CoNi3 (P4/mmm), (110) surface, 3.5 Å film by PBEsol+DMFT → long-time d-shell moment in the paramagnet (maximum over sites) 1.611 μB, largest unscreened (instantaneous) d-shell local moment 1.858 μB
tetragonal TlS(101) slab (I4/mcm, #140), 10.2 Å thick film by SCAN (remark: doubtful: it includes the strain energy of another functional's geometry) → surface energy γ 0.31 J/m2
BaMn₂Al₉ (P6/mmm, #191) by GGA-PBEsol → DOS near E_F (about ±0.4 eV) 0.495 states/eV per atom, spin polarization around the Fermi energy -23.42 %, Voigt–Reuss–Hill shear modulus 49.94 GPa, Young's modulus (Voigt–Reuss–Hill average) 122.5 GPa, elastic tensor component C11 139.6 GPa, elastic tensor component C12 58.57 GPa
AlSBr (C2/m, #12) by r2SCAN+D3(BJ) → lattice parameter along the a axis 14.02 angstrom, cell length b 3.694 angstrom, lattice parameter c 6.678 angstrom
ScIn₆AlN₈ (C2/m, #12), neutral indium monovacancy (V_In) (site 1 of 3), periodic cell with 32 atoms by r²SCAN → M_tot per cell 2.979 μB, maximum local spin moment 0.411 μB
Sb₂SeTe₂ (C2/m, #12), nanosheet, 1L by rev-vdW-DF2 → m_h* (harmonic average over directions) 0.236 m_0
Cu₂SnCl₆, gold replacing copper (Au_Cu) in a sheet, substituted fraction x = 1/8 by HSE12s (remark: doubtful) → calculated largest eigenvalue gap in the neighborhood of the Fermi level 2.965 eV
two-layer pseudowollastonite (CaSiO3) (C2/c), Na substituting for Ca (site 1 of 2), 1 in 6 by HSE06 (remark: doubtful: the cell isn't fully relaxed) → calculated largest eigenvalue gap in the neighborhood of the Fermi level 5.274 eV, calculated energy of the lowest unoccupied state relative to the highest occupied state 1.093 eV, M_tot per cell 1 μB, maximum local spin moment 0.367 μB